DFT results

Formula, Space group, Case, Functional, Remark, Result
vacuum-separated ZrO2 (011) slab containing 8 cation planes and constructed from the non-centrosymmetric orthorhombic structure (space group Pca2_1), -, "polar c axis, coverage of 3 NH3 per 38 Å² on each face", r²SCAN+rVV10, not checked against measurements; it may have no barrier to the lower form; only metastable, mean bond length in cation layer 1 (counted from the polarization's positive face) 2.125 Å; mean bond length in cation layer 2 (counted from the polarization's positive face) 2.159 Å; mean bond length in cation layer 3 (counted from the polarization's positive face) 2.127 Å; mean bond length in cation layer 4 (counted from the polarization's positive face) 2.133 Å; mean bond length in cation layer 5 (counted from the polarization's positive face) 2.131 Å; mean bond length in cation layer 6 (counted from the polarization's positive face) 2.137 Å
"La-doped layered hexagonal Al0.83Sc0.17N (12.5% of cation sites, layers held flat)", -, "unstressed, disorder represented by a single Al34Sc8La6N48 quasirandom cell", r2SCAN meta-GGA, not checked against measurements, energy relative to the wurtzite phase 204.4 meV per formula unit
amorphous SiO2 with 4.1 OH per nm², -, "reaction [C2H2N3]* + Hf(NMe2)4 → NMe2* + [C2H2N3]Hf(NMe2)3 (Hf(NMe2)4 = tetrakis(dimethylamido)hafnium) at a full inhibitor layer of 1,2,4-triazole (bound by triazole + OH* → C2H2N3* + H2O; 3.4 per nm²), less one molecule per cell,, 1.45 nm² cell, gas at 10 Pa", transition-state theory on optB88-vdW//r²SCAN+rVV10, not checked against measurements; one patch of a glass that a learned potential made; the slab has a lower form; with estimated vibrations, "log10 of the net rate per site in s⁻¹, ignoring competing reactions (150 °C) 4.1; log10 of the net rate per site in s⁻¹, ignoring competing reactions (250 °C) 3.2; log10 of the net rate per site in s⁻¹, ignoring competing reactions (350 °C) 1.9"
Al7BN8, Cm, "Sb on Al's site, an ordered alloy, on the 4b site with 4 N neighbours at a mean 1.90 Å", G₀W₀@r²SCAN + r²SCAN relaxation energies, a charge may not be stable; the carriers may be the host's own; the host's gap may be too narrow; not converged with the cell's size; not checked against measurements, transition level above valence band (-2/-3) 5.46 eV
amorphous In-Ga-Zn-O (In:Ga:Zn = 4:1:1), -, "Ga atom (bonded to 4 O at 1.81 to 1.91 Å), no defects, quench #2", r2SCAN meta-GGA, such values missed their lab check; a learned potential made the glass, quadrupole coupling C_Q of ⁷¹Ga 17.3 MHz; field-gradient asymmetry η 0.80
wurtzite Al0.75Sc0.25N with C on 2.08% of the anion sites and O on 2.08% of the anion sites, -, "stress-free, one quasi-random Al36Sc12CN46O cell", DFT (PBEsol), -, longitudinal sound speed along c at open circuit 8.94 km/s
gaseous IrMe(CO), -, name: carbonyl(methyl)iridium, ωB97M-V//ωB97X-D3(BJ), "not checked against measurements; includes a large, rough spin-orbit shift", adiabatic electron affinity 2.24 eV
B + Mo system (two neutral atoms in free space), -, "lowest state found, E(AB) − E(A) − E(B)", scalar-relativistic ωB97M-V, not checked against measurements, interaction energy (0.9 Å apart) 56.30 eV; interaction energy (1 Å apart) 32.64 eV; interaction energy (1.1 Å apart) 18.56 eV; interaction energy (1.2 Å apart) 9.879 eV; interaction energy (1.3 Å apart) 4.349 eV; interaction energy (1.4 Å apart) 1.081 eV
gas-phase dissociation FeCpH(CO)2 → FeH(CO)2 + Cp, -, -, PBE0-D3(BJ)//ωB97X-D3(BJ), not checked against measurements; the double hybrid and the other functionals disagree; a ground state's spin is unsure, bond dissociation energy at 0 K 3.91 eV
one Cu atom on a free-standing pristine TaS2 monolayer with the trigonal prismatic 1H structure, -, -, rev-vdW-DF2, not checked against measurements, barrier to pass through the sheet from where it lands 3.14 eV
cristobalite-like GeSe2, "I-42d, #122", "C interstitial (C_i), Δμi = 0 for all elements, relative to the elemental phases", r²SCAN+rVV10 with HSE06 band edges, a lower state may be missing; not checked against measurements, formation energy with Fermi level in mid gap 2.97 eV; most stable charge with Fermi level in mid gap 0.00 e
amorphous As2Se3, -, "reaction As-Se + H2O → As-OH + H-Se of one molecule with one As-Se bond, at one 2.52 Å bond picked for a low transition state, with the attacked As bonded to 3 Se, and the leaving Se to 2 As at an angle of 87° to the bond", r²SCAN+rVV10, a learned potential made the glass; includes a lasting rearrangement of the glass, zero-point correction to the energy of the molecule beside the bond before it reacts (relative to the free gas and the empty glass) 0.06 eV; zero-point correction to the transition-state energy (relative to the free gas and the empty glass) -0.06 eV; zero-point correction to the reaction energy (from the free gas and the empty glass) -0.03 eV
gaseous RuCp⁻, -, "quintet, anion of: (cyclopentadienyl)ruthenium", B2GP-PLYP-D3(BJ)//ωB97X-D3(BJ), a ground state's spin is unsure, electronic energy of the triplet relative to the quintet -0.09 eV
β-Si3N4(0001) terminated with 6.0 NH2 and 6.0 NH groups per nm², -, "reaction N-H* + ZrCp(NMe2)3 → N-Zr(C5H5)(NMe2)2* + HNMe2 (first ligand exchange), 1.50 nm² slab cell", transition-state theory on rev-vdW-DF2//r²SCAN+rVV10, r2SCAN+rVV10 missed its lab check on barriers, "log10 of the rate constant of crossing the barrier in s⁻¹ (from the adsorbed state, 100 °C) -2.0; log10 of the rate constant of crossing the barrier in s⁻¹ (from the adsorbed state, 200 °C) 1.1; log10 of the rate constant of crossing the barrier in s⁻¹ (from the adsorbed state, 300 °C) 3.1; log10 of the rate constant of crossing the barrier in s⁻¹ (from the adsorbed state, 400 °C) 4.5"
MoSi2, "I4/mmm, #139", vacant Mo site (Vac_Mo), PBEsol + defect scattering theory, "not checked against measurements; only the initial slope, as a whole at.% may add far less", residual resistivity in the dilute limit (averaged over directions) 89.4 μΩ cm per at.%
W(110) with 0.9 I per nm² on its terrace, -, "etch step *WI2 + *I → WI3(g) (the W is an adatom, and takes I from the terrace), 1.13 nm² cell", r²SCAN+rVV10, not checked against measurements; other bonds change too; the open-shell product is less sure, "overall barrier (largest rise from any state to a later one, desorption included) 7.91 eV"
bixbyite In2O3, Ia-3, "B on In's site, C2-symmetric In site, neutral, B relaxed off the site, like an interstitial beside a vacancy, 1e20 defects/cm³", PBEsol (partly with r²SCAN force constants) + T-matrix and Boltzmann transport, the same calculation in r2SCAN missed its lab check, mean phonon-defect scattering rate from the force-constant change alone (0.5 THz) 0.21 ns⁻¹; mean phonon-defect scattering rate from the force-constant change alone (1 THz) 4.1 ns⁻¹; mean phonon-defect scattering rate from the force-constant change alone (1.5 THz) 41 ns⁻¹; mean phonon-defect scattering rate from the force-constant change alone (2 THz) 110 ns⁻¹; mean phonon-defect scattering rate from the force-constant change alone (3 THz) 120 ns⁻¹; mean phonon-defect scattering rate from the force-constant change alone (4 THz) 120 ns⁻¹
Si, "Fd-3m, #227", "Si recoil, coordination 4 Si, 144-atom box, 0 K, recoil angle ≈3° to [211] and 22° to a PKA-to-neighbor bond vector, impact parameter b = 0.9 Å for Si 2.2 Å ahead", r²SCAN molecular dynamics, "not checked against measurements; may be too low, as the damage wasn't relaxed", "threshold displacement energy (for any lasting damage) 15.0 eV; threshold displacement energy (for a Frenkel pair, not necessarily of the struck atom) 15.0 eV"
HfSiO4, "I41/amd, #141", "vacant Hf site (Vac_Hf), lowest-energy configuration for each charge state", DD-r²SCAN, not checked against measurements, "relaxation volume (charge -2, Fermi level at the valence band top) 6.6 Å³; relaxation volume (charge -2, Fermi level at the conduction band bottom) -1.2 Å³; slope of the formation energy with tensile biaxial strain in the (001) plane (charge -2, Fermi level at the valence band top) -76 meV/%; slope of the formation energy with tensile strain under uniaxial stress along [100] (charge -2, Fermi level at the valence band top, minimum over orientations) -99 meV/%; slope of the formation energy with tensile strain under uniaxial stress along [100] (charge -2, Fermi level at the valence band top, maximum over orientations) 27 meV/%"
CH3 adsorbed on Mo(110) precovered with 1.7 PhEt per nm², -, "1.75 nm² cell, PhEt: ethylbenzene", r²SCAN+rVV10//rev-vdW-DF2, the same calculation in rev-vdW-DF2 missed its lab check on clean surfaces; the search may have missed a lower arrangement of the layer; the clean surface's cell may differ in width, change in adsorption energy from the clean surface (positive if weaker) 0.07 eV
dissociation of cyclo[CH(SiH)CHCHCHCH]* into cyclo[CH(Si)CHCHCHCH]* and H* on the Si-terminated IrSi(011) surface (axes b < a < c), -, -, r²SCAN+rVV10//rev-vdW-DF2, not checked against measurements, reaction energy (each species adsorbed separately) 0.23 eV
the gas-phase reaction W(tBu)F5 → WF5 + tBu, -, -, ωB97M(2)//PBE0-D3(BJ), -, bond dissociation enthalpy at 298 K 183.6 kJ/mol
"SiH2 adsorbed on bare CoSi2(111), ending in a Si-Co-Si trilayer", -, "coverage 0.91 per nm², intact", r²SCAN+rVV10, -, net Bader charge on the adsorbate 0.20 e; work function change on adsorption -0.21 eV
2H-MoS2, P63/mmc, Y on Mo's site, G₀W₀@r²SCAN + r²SCAN+rVV10 relaxation energies, less sure for a partly filled d or f shell; the carriers may be the host's own; not converged with the cell's size; not checked against measurements, transition level above valence band (-1/-2) 0.87 eV